Calculations on Mg3MnO4 [I4/mmm] with r²SCAN+U yield a separation of the two highest valence bands in the VBM spin channel of 0.25 eV.

Calculations on tetragonal Au4 Sn1 Sr5 [P4/mmm, No. 123] with r²SCAN yield an average net Bader charge per Sr atom of 1.35 e, an average net Bader charge per Au atom of -1.35 e and an average net Bader charge per Sn atom of -1.33 e.

Calculations on monoclinic K3 Na1 O7 V2 [C2/m, No. 12] with r²SCAN yield a rate of change of the band gap with pressure of 14.7 meV/GPa, a theoretical band gap volume deformation potential of -0.55 eV, a theoretical dE_g^dir/d ln V of -0.54 eV and a modulus of hydrostatic compression of 37.4 GPa.

Calculations on tetragonal H2 Mg1 Sc2 [I4/mmm, No. 139] with r²SCAN yield a real permittivity ε′ at 633 nm of -6.6 and an Im(ε) at 633 nm of 19.

Calculations on C16H17NO3S2 [P-1] with HSE06 yield a theoretical E_g (direct) of 3.13 eV and a bandgap calculated with spin–orbit coupling (SOC) of 3.13 eV.

Calculations on rhombohedral O11 Pb1 Ta2 V2 [R-3m, No. 166] with r²SCAN yield an average net Bader charge per Pb atom of 1.58 e, an average net Bader charge per Ta atom of 3.10 e, an average net Bader charge per V atom of 2.28 e and an average net Bader charge per O atom of -1.12 e.

Calculations on Er2Zn(SO4)2(TeO3)2 [P-1] with r²SCAN shifted to the HSE06 gap yield a n(0) of 1.81, a high-frequency dielectric constant ε_∞ of 3.29, a refractive index at 589 nm of 1.84, an optical birefringence (λ → ∞) of 0.082, an optical anisotropy Δn (589 nm) of 0.091 and an Abbe value of 46.

Calculations on tetragonal Au3 Pb1 Pd4 [I4/mmm, No. 139] with r²SCAN yield an unscreened Drude plasma energy of 5.29 eV, a minimum unscreened plasma energy over polarizations of 5.07 eV, a Q_LSP (−ε′/ε″) at 633 nm of 0.30, a solar absorptance of an opaque sample of 36 %, a light transmittance τ_v of a 10 nm layer of 27 % and a spectral width of the hyperbolic regime of 0.00 eV.

Calculations on hexagonal Al3 Rh1 Sc2 [P63/mmc, No. 194] with r²SCAN yield a modulus of rigidity (G) of 86.6 GPa, a Young's modulus E of 209 GPa, a Poisson ratio (ν) of 0.21, a density of 4.42 g/cc, a modulus of hydrostatic compression of 119 GPa and a universal elastic anisotropy index of 0.07.

With r²SCAN, we obtain for orthorhombic Fe1 Mn1 [Imma, No. 74] (remark: metallic, and in good metals electrons carry most of the heat) a bulk modulus divided by modulus of rigidity of 1.63, a longitudinal sound velocity of 5.41 km/s, a transverse acoustic velocity of 3.14 km/s, a mean acoustic wave velocity of 3.49 km/s, a Debye temperature T_D of 443 K and a lower limit of lattice thermal conductivity of 1.2 W/m·K.

With r²SCAN+rVV10, we obtain for Rb3HoSc2Te6 [C2/m] a m_e*[010] of 0.54 m_e, an electron effective mass along a direction 2° from [100] of 0.55 m_e and an effective mass of electrons at an angle of 2° to the normal of the ab plane of 1.0 m_e.

Calculations on orthorhombic Ba1 Ga5 Pt2 [Immm, No. 71] with r²SCAN yield a formation energy of -0.70 eV atom⁻¹.

With r²SCAN, we obtain for monoclinic Fe1 Ge2 Sr1 [P21/m, No. 11] a 46 component of the elastic stiffness tensor in Voigt notation of 0.9 GPa.

Calculations on monoclinic CaHAsO4·2H2O [Cc, No. 9] with r²SCAN+rVV10 yield an average net Bader charge per Ca atom of 1.67 e, an average net Bader charge per H atom of 0.63 e, an average net Bader charge per As atom of 2.80 e and an average net Bader charge per O atom of -1.27 e.

Calculations on cubic Cu1 Pt6 Sn1 [Fm-3m, No. 225] with r²SCAN yield a reflectance at 450 nm of 61 %, a reflectance at 550 nm of 65 %, a reflectance at 633 nm of 65 % and a reflectance at 650 nm of 64 %.

With r²SCAN+rVV10, we obtain for monoclinic P1 S4 V1 [C2/m, No. 12] an a-axis hole effective mass of 2.0 m_e and a b-axis hole effective mass of 2.3 m_e.

Calculations on trigonal Nb1 O6 Ta1 Zn1 [P-31c, No. 163] with r²SCAN yield a basal-plane hole effective mass of 3.6 m_e and a m_h* along c of 1.1 m_e.

Calculations on monoclinic C2 O1 S3 Sc6 [C2/m, No. 12] with r²SCAN yield a worst-axis resistivity scaling figure of merit ρ_0 × λ of 23.6 ×10⁻¹⁶ Ω m².

With r²SCAN, we obtain for hexagonal Ca1 Ir3 Sn2 [P6/mmm, No. 191] a mean Bader atomic volume of calcium of 14.3 Å3, a mean Bader atomic volume of iridium of 23.4 Å3 and a mean Bader atomic volume of tin of 17.0 Å3.

Calculations on LaAu2As2 [Cmcm] with r²SCAN yield a centre of gravity of the occupied As 4s states with respect to the Fermi energy of -10.70 eV, an arsenic 4p occupation number per atom of 3.6 and a centre of gravity of the occupied As 4p states with respect to the Fermi energy of -2.77 eV.

Calculations on RaSiAs2 [I-42d] with r²SCAN+rVV10 yield a theoretical E_g^dir (with SOC) of 0.86 eV.

Calculations on tetragonal Au1 Ga3 Ru2 [P4/mmm, No. 123] with r²SCAN yield a L* (CIELAB colour) of 74, an a* (CIELAB colour) of 1, a b* (CIELAB color) of 2 and a C* (CIELAB color) of 3.

With r²SCAN+rVV10, we obtain for NbAtCl3 [Immm] a formation energy of -1.29 eV atom⁻¹.

With r²SCAN, we obtain for hexagonal Ca1 Si6 Sr2 [P6/mmm, No. 191] a light transmittance τ_v of a 10 nm layer of 68 %, a spectral width of the hyperbolic regime of 0.00 eV and an absorptive part ε_2 of the interband dielectric function averaged from 800 to 2500 nm of 31.

Calculations on C10H16N2O4 [P21/c] with r²SCAN+rVV10 yield a hole band mass in a direction inclined at 2° to [100] of 19 m_e and a b-axis hole effective mass of 39 m_e.

With HSE06, we obtain for orthorhombic O6 Rb1 Se2 Y1 [Pnma, No. 62] a theoretical E_g (direct) of 5.78 eV and a bandgap calculated with spin–orbit coupling (SOC) of 5.73 eV.

Calculations on tetragonal Br7 Cs2 Cu1 [I4/mmm, No. 139] with r²SCAN+rVV10 yield an energy offset between the first and second valence bands of 0.00 eV.

With r²SCAN + SOC, we obtain for monoclinic Li1 O1 S1 Sc1 [P21/c, No. 14] an energy separation of the spin-split valence bands of 0.00 meV, a spin-splitting parameter α of the valence band of 0.00 eV Å, a CB spin splitting of 0.00 meV and a k-linear conduction-band spin-splitting coefficient of 0.00 eV Å.

Calculations on rhombohedral Ag6 Au12 Pt1 [R-3, No. 148] with r²SCAN yield a mean Bader atomic volume of platinum of 18.6 Å3, a mean Bader atomic volume of silver of 15.7 Å3 and a mean Bader atomic volume of gold of 18.0 Å3.

With r²SCAN shifted to the HSE06 gap, we obtain for rhombohedral C1 N2 O1 Sr2 [R-3m, No. 166] a n(0) of 1.81, a high-frequency dielectric constant ε_∞ of 3.29, a refractive index at 589 nm of 1.85, an optical birefringence (λ → ∞) of 0.328, an optical anisotropy Δn (589 nm) of 0.356 and an Abbe value of 33.

With r²SCAN+U shifted to the HSE06 gap, we obtain for ZnNiCoF6 [P-31c] a n(0) of 1.56, a high-frequency dielectric constant ε_∞ of 2.43, a refractive index at 589 nm of 1.57, an optical birefringence (λ → ∞) of 0.030, an optical anisotropy Δn (589 nm) of 0.031 and an Abbe value of 64.

Calculations on PrGeBO5 [P31] with r²SCAN yield an energy offset between the first and second valence bands of 0.03 eV.